First-principles data

ωB97M-V//r²SCAN+rVV10 predicts that the reaction O-SiMe3* + OH → O-SiMe2(OH)* + Me (ligand's substitution by a radical; following O-H* + SiMe3(NMe2) → O-SiMe3* + HNMe2; the grafted Si is bonded to one O of the surface) on SiO$_{2}$(101) surface (α-cristobalite) bearing 4.9 OH/nm² as single silanols (1.63 nm² supercell) (remark: not checked against measurements; other bonds change too) has a reaction energy (from the separated reactants to the separated products) of -1.68 eV, a reaction energy (from the separated reactants to the adsorbed products, before desorption) of -1.92 eV and a desorption energy of the gaseous product of 0.24 eV.